Within r²SCAN, the Σ29 (423)[11-2] symmetric tilt grain boundary in fcc Ag is found to have a minimum Ag–Ag separation of 2.70 angstrom.